First-principles data

| compound | symmetry | system | functional | adsorption energy of S in the RPA [eV] |
|---|---|---|---|---|
| Ta4MoC4 | I4/m | (001) surface, sites: 1 | RPA, on RPBE's structures | -3.12 |
| Ti2Si | I4/mcm | (101) surface, sites: 1 | RPA, on RPBE's structures | -3.40 |